| crystal | case | theory | remark | initial-state O 1s binding-energy shift (relative to its element's mean in the defect-free film) [eV] | initial-state O 1s binding-energy shift (relative to the same atom without the defect) [eV] |
|---|---|---|---|---|---|
| amorphous InGaZnO4 | O atom (bonded to 1 In and 3 Ga; 3.05 Å from the defect) at an O vacancy holding one H (charge -1; as H on metal; the missing O was bonded to 2 Ga and 1 Zn; nearest metals Zn at 1.6 Å, Ga at 1.8 Å, Ga at 1.9 Å, Zn at 3.2 Å and In at 3.3 Å) | r²SCAN | not checked against measurements; a learned potential made the glass; it may ionize in a larger cell; metals trap two of the electrons, and in HSE06 such forms are almost never as stable as charge +1; without the cell's charged background, about 0.2 eV higher per unit of positive charge; with the core hole its sign may differ | 0.38 | 0.04 |